amorphous InGaO_x (In/Ga = 2/1), Ga atom (with a share of the trapped electrons; neighbours O at 1.90, 1.91, 2.07 and 2.12 Å; nearest metal Ga at 2.60 Å; 1.85 Å from the defect) at an O vacancy holding one H (charge -1; as H on metal; the missing O was bonded to 1 In and 2 Ga; nearest metals Ga at 1.8 Å, Ga at 2.0 Å, In at 2.4 Å, Ga at 2.8 Å and In at 3.1 Å) by LAK ΔSCF on r2SCAN geometries (remark: not checked against measurements; a learned potential made the glass; it may ionize in a larger cell; metals trap two of the electrons, and in HSE06 such forms are almost never as stable as charge +1; without the cell's charged background, about 0.2 eV higher per unit of positive charge) → Ga 2p chemical shift in binding energy, referenced to the average of all Ga sites in the defect-free film -0.64 eV
amorphous Ga-Zn oxide (Ga:Zn = 1:1), Ga atom (with a share of the trapped electrons; neighbours O at 1.86, 1.91 and 1.91 Å; nearest metal Zn at 2.57 Å; 1.55 Å from the defect) at an O vacancy (charge 0; the missing O was bonded to 1 Ga and 2 Zn; nearest metals Ga at 1.5 Å, Zn at 1.6 Å, Zn at 1.7 Å, Zn at 3.5 Å and Zn at 3.6 Å) by r2SCAN ΔSCF (remark: not checked against measurements; a learned potential made the glass) → Ga 2p chemical shift in binding energy, referenced to the average of all Ga sites in the defect-free film -0.15 eV
gallium phosphide (GaP), gold substituting for gallium, charge -2, atom: Ga with 4 P at 2.31 to 2.38 Å, 3.8 Å from the defect by r2SCAN ΔSCF (remark: such values missed their lab check, which had only other elements; one k-point can split like atoms by about 0.3 eV) → change in gallium 2p binding energy from its perfect-crystal value -0.71 eV, initial-state term of ΔEB(Ga 2p) (defective minus perfect crystal) -0.68 eV, final-state relaxation contribution to the Ga 2p BE shift from the perfect-lattice value -0.03 eV
a-In–Ga–Zn–O with cation ratio In:Ga:Zn = 1:4:1, Ga atom (neighbours O at 1.84, 1.86 and 1.95 Å; H at 1.56 Å; nearest metal Zn at 2.81 Å; 1.56 Å from the defect) at an O vacancy holding two H (charge 0; as two H on metals; the missing O was bonded to 1 In, 1 Ga and 1 Zn; nearest metals Ga at 1.7 Å, Zn at 2.1 Å, In at 2.3 Å, Ga at 3.3 Å and Ga at 3.7 Å) by r2SCAN ΔSCF (remark: not checked against measurements; a learned potential made the glass) → Ga 2p chemical shift in binding energy, referenced to the average of all Ga sites in the defect-free film 0.14 eV
gallium arsenide (GaAs), arsenic antisite on the gallium site complexed with an arsenic antisite on the gallium site, charge +2, atom: Ga with 4 As at 2.42 to 2.50 Å, 4.1 Å from the defect by r2SCAN ΔSCF (remark: such values missed their lab check, which had only other elements; one k-point can split like atoms by about 0.3 eV) → change in gallium 2p binding energy from its perfect-crystal value 0.62 eV, initial-state term of ΔEB(Ga 2p) (defective minus perfect crystal) 0.64 eV, final-state relaxation contribution to the Ga 2p BE shift from the perfect-lattice value -0.02 eV
amorphous InGaO_x (In/Ga = 1/5), Ga atom (with a share of the trapped electrons; neighbours O at 1.87 and 1.92 Å; H at 1.69 Å; nearest metal Ga at 2.47 Å; 1.69 Å from the defect) at an O vacancy with one H 2.8 Å away (charge -1; as H on metal; the missing O was bonded to 3 Ga; the metals nearest to the vacant site are Ga at 1.5 Å, Ga at 1.7 Å, Ga at 2.2 Å, Ga at 3.2 Å and Ga at 3.3 Å) by HSE06 ΔSCF on r2SCAN geometries (remark: not checked against measurements; a learned potential made the glass; metals trap two of the electrons, and in HSE06 such forms are almost never as stable as charge +1; without the cell's charged background, about 0.2 eV higher per unit of positive charge) → Ga 2p chemical shift in binding energy, referenced to the average of all Ga sites in the defect-free film -0.48 eV
amorphous Ga-Zn oxide (Ga:Zn = 1:2), Ga atom (with a share of the trapped electrons; neighbours O at 1.90, 1.91 and 1.93 Å; nearest metal Zn at 2.60 Å; 5.35 Å from the defect) at interstitial H (charge -1; as a hydroxyl; nearest metals Zn at 2.5 Å, Zn at 2.6 Å, Ga at 2.7 Å, Zn at 2.7 Å and Ga at 2.7 Å) by HSE06 ΔSCF on r2SCAN geometries (remark: not checked against measurements; a learned potential made the glass; metals trap two of the electrons, and in HSE06 such forms are almost never as stable as charge +1; includes a lasting rearrangement of the glass; without the cell's charged background, about 0.2 eV higher per unit of positive charge) → Ga 2p chemical shift in binding energy, referenced to the average of all Ga sites in the defect-free film -0.57 eV
amorphous In-Ga-Zn oxide (In:Ga:Zn = 2:1:1), Ga atom (neighbours O at 1.87, 1.91 and 1.92 Å; H at 1.55 Å; nearest metal In at 3.01 Å; 1.55 Å from the defect) at an O vacancy with one H 2.3 Å away (charge -1; as H on metal; the missing O was bonded to 1 In and 2 Ga; the metals nearest to the vacant site are Ga at 1.7 Å, In at 1.7 Å, Ga at 2.2 Å, Zn at 3.2 Å and In at 3.2 Å) by HSE06 ΔSCF on r2SCAN geometries (remark: not checked against measurements; a learned potential made the glass; it may ionize in a larger cell; metals trap two of the electrons, and in HSE06 such forms are almost never as stable as charge +1; without the cell's charged background, about 0.2 eV higher per unit of positive charge) → Ga 2p chemical shift in binding energy, referenced to the average of all Ga sites in the defect-free film 0.10 eV
epitaxial Al₀.₂₅Ga₀.₇₅N constrained to the in-plane lattice of its GaN(0001) substrate, Ga atom (bonded to 3 N at 1.93 Å; 2.0 Å from the defect's centre; 6.2 Å into the GaN from the interface at the Ga face (0001) of GaN) at an N vacancy (charge +1; 6.2 Å into the GaN from the interface at the N face (000-1) of GaN) in a stack by HSE06 ΔSCF (remark: atoms' shifts narrowly missed their lab check; one small model of the interface; the alloy is an ordered stand-in) → EB(Ga 2p) − ⟨EB⟩(Ga 2p inside defect-free GaN) 0.62 eV
amorphous InGaO_x (In/Ga = 3/1), Ga atom (with a share of the trapped electrons; neighbours O at 1.88, 1.90 and 1.95 Å; nearest metal In at 2.61 Å; 2.33 Å from the defect) at interstitial H (charge -1; as a hydroxyl; nearest metals Ga at 2.3 Å, In at 2.4 Å, Ga at 2.6 Å, In at 2.6 Å and In at 3.4 Å) by LAK ΔSCF on r2SCAN geometries (remark: not checked against measurements; a learned potential made the glass; it may ionize in a larger cell; metals trap two of the electrons, and in HSE06 such forms are almost never as stable as charge +1; without the cell's charged background, about 0.2 eV higher per unit of positive charge) → Ga 2p chemical shift in binding energy, referenced to the average of all Ga sites in the defect-free film -0.59 eV
gallium nitride (GaN), vacant nitrogen site complexed with scandium substituting for gallium, charge +1, atom: Ga with 3 N at 1.92 to 1.95 Å, 2.0 Å from the defect by PBEsol ΔSCF on r2SCAN geometries (remark: such values missed their lab check, which had only other elements) → change in gallium 2p binding energy from its perfect-crystal value 0.57 eV
HfZrO4 in Pc, Ga on Hf's site next to W on Hf's site, polar orthorhombic phase, Hf and Zr in alternate (001) planes, charge +1, atom: Ga with 6 O at 1.94 to 2.26 Å, part of the defect by PBEsol ΔSCF on r2SCAN geometries (remark: such values missed their lab check, which had only other elements) → Ga 2p core-level binding energy shift relative to substitutional Ga on the Hf site in charge state -1 0.15 eV
a-In–Ga–Zn–O with cation ratio In:Ga:Zn = 3:2:1, Ga atom (neighbours O at 1.81, 1.85 and 1.93 Å; H at 1.66 Å; nearest metal In at 3.16 Å; 1.66 Å from the defect) at an O vacancy holding one H (charge +1; as H on metal; the missing O was bonded to 2 In, 1 Ga and 1 Zn; nearest metals Ga at 1.9 Å, Zn at 2.1 Å, In at 2.3 Å, In at 2.7 Å and In at 3.2 Å) by r2SCAN ΔSCF (remark: not checked against measurements; a learned potential made the glass; without the cell's charged background, about 0.2 eV higher per unit of positive charge) → Ga 2p chemical shift in binding energy, referenced to the average of all Ga sites in the defect-free film 0.21 eV
amorphous InGaO_x (In/Ga = 1/2), Ga atom (with a share of the trapped electrons; neighbours O at 1.84, 1.90 and 1.93 Å; nearest metal Ga at 2.64 Å; 1.62 Å from the defect) at an O vacancy (charge 0; the missing O was bonded to 1 In and 3 Ga; nearest metals Ga at 1.6 Å, Ga at 1.7 Å, Ga at 2.3 Å, In at 2.7 Å and Ga at 3.2 Å) by HSE06 ΔSCF on r2SCAN geometries (remark: not checked against measurements; a learned potential made the glass) → Ga 2p chemical shift in binding energy, referenced to the average of all Ga sites in the defect-free film -0.79 eV
amorphous GaZnO_x (Ga/Zn = 2/1), Ga atom (neighbours O at 1.88, 1.92, 1.92 and 1.96 Å; H at 1.69 Å; nearest metal Zn at 2.80 Å; 1.69 Å from the defect) at interstitial H (charge -1; as H on metal; nearest metals Ga at 1.7 Å, Ga at 1.8 Å, Zn at 2.7 Å, Zn at 3.0 Å and Ga at 3.1 Å) by HSE06 ΔSCF on r2SCAN geometries (remark: not checked against measurements; a learned potential made the glass; usually not the lowest form at this charge; without the cell's charged background, about 0.2 eV higher per unit of positive charge) → Ga 2p chemical shift in binding energy, referenced to the average of all Ga sites in the defect-free film -0.55 eV
Si₃N₄ on the polar planes of Al₀.₂₅Ga₀.₇₅N, Ga atom (bonded to 1 H at 1.55 Å and 3 N at 1.98 to 1.99 Å; bonded to the added H; 0.7 Å into the Al0.25Ga0.75N from the interface at the metal face (0001) of Al0.25Ga0.75N) at interstitial H (charge -1; 0.9 Å into the amorphous Si3N4 from the interface at the metal face (0001) of Al0.25Ga0.75N) in a stack by r2SCAN ΔSCF on HSE06 geometries (remark: atoms' shifts narrowly missed their lab check; one small model of the interface; a bond of the stack has broken) → EB(Ga 2p) − ⟨EB⟩(Ga 2p inside defect-free Al₀.₂₅Ga₀.₇₅N) -0.78 eV